Formula, Symmetry, Theory, Remark, Formation enthalpy [eV/atom]
trigonal MoSe7TeW3, "P3m1, No. 156", HSE06+D3(BJ), -, -0.60
RbNbP2O8, C2/m, AM05, -, -2.40
C3H5AuFN, P21/m, DFT-LDA, doubtful: it includes the strain energy of another functional's geometry, -0.22
orthorhombic Rh2Si2U, "Fmmm, No. 69", MACE-MPA-0 (machine-learned potential), -, -0.81
rhombohedral Fe3GaMg2, "R-3m, No. 166", DFT (PBEsol), -, -0.03
trigonal BaMoO6P, "P312, No. 149", SCAN, doubtful: it includes the strain energy of another functional's geometry, -2.50
Hf2MnOs3, R-3m, PET-OMat-S (machine-learned potential), -, -0.41
tetragonal GePb3S2SeTe, "I4mm, No. 107", revTPSS, doubtful: it includes the strain energy of another functional's geometry, -0.38
rhombohedral Ru4Sc3V, "R-3m, No. 166", r2SCAN meta-GGA, -, -0.56
tetragonal CuSb2Sn, "I-42d, No. 122", DFT (PBEsol), -, 0.11
ReTiSe4, Cmmm, PET-MAD-S 1.6 (machine-learned potential), -, -0.53
trigonal Hg6Mg2S5Se3, "P3m1, No. 156", rMS-RPBEl, doubtful: it includes the strain energy of another functional's geometry, -0.40
As2PTe3, P-3m1, MS2, doubtful: it includes the strain energy of another functional's geometry, 0.10
cubic AlFeMnRu, "F-43m, No. 216", MACE-MPA-0 (machine-learned potential), not the ground state, -0.27
monoclinic Ca2CuGe2, "C2/m, No. 12", r2SCAN meta-GGA, -, -0.61
cubic Al4NbZr, "F-43m, No. 216", HSE06 hybrid DFT, doubtful: it includes the strain energy of another functional's geometry, -0.48